First-principles data

With r2SCAN+rVV10, we obtain for C₂₆H₂₄N₂NiO₂S₄ (P-1) a calculated energy band gap of 1.80 eV.

Calculations on SrGa₂Br₄ (C2/m) with r2SCAN+rVV10 yield a calculated energy band gap of 2.70 eV.

With r²SCAN, we obtain for Ba₂Zn₃SnGe₄ (P-4m2) a Ba 5p electron count per atom (filled states) of 6.0, a mean energy of the filled barium 5p states measured from the Fermi level of -13.95 eV, a Zn 3d electron count per atom (filled states) of 10, a mean energy of the filled zinc 3d states measured from the Fermi level of -7.62 eV, a Sn 5s electron count per atom (filled states) of 1.5 and a mean energy of the filled tin 5s states measured from the Fermi level of -7.74 eV.

With r²SCAN, we obtain for Ni₂Ge (Pmmn) (remark: metallic, and in good metals electrons carry most of the heat) an electron thermal conductivity ke at 300 K (WF law) of 52 W m⁻¹ K⁻¹, a bulk-to-shear modulus ratio of 3.07, a vl of 5.35 km/s, a sound velocity vT (shear mode) of 2.55 km/s, a Debye velocity of 2.86 km/s, a Debye temperature TD of 375 K and a κL,min of 1.1 W m⁻¹ K⁻¹.

With r2SCAN+rVV10, we obtain for Y₂Bi (I4/mmm) a density of states at the Fermi level with spin-orbit coupling of 0.80 per eV per atom.

Calculations on Rb₂GeOSe₂ (C2/m) with r2SCAN+rVV10 yield a first-neighbor distance r(Ge–O) of 1.85 angstrom, a first-neighbor distance r(Ge–Se) of 2.28 angstrom, a first-neighbor distance r(Rb–O) of 3.29 angstrom and a first-neighbor distance r(Rb–Se) of 3.35 angstrom.

Calculations on BiPaMoO₆ (P-31c) with r²SCAN yield a first-neighbor distance r(Mo–O) of 2.03 angstrom, a first-neighbor distance r(Pa–O) of 2.19 angstrom and a first-neighbor distance r(Bi–O) of 2.39 angstrom.

With r2SCAN + spin-orbit coupling, we obtain for Sc₄CoNi₂Pd (R-3m) a μ_orb of Co (spins ∥ c) of 0.045 μ_B, a μ_orb of Ni (spins ∥ c) of 0.025 μ_B, a Co orbital moment for magnetization along the a axis of 0.046 μ_B and a Ni orbital moment for magnetization along the a axis of 0.025 μ_B.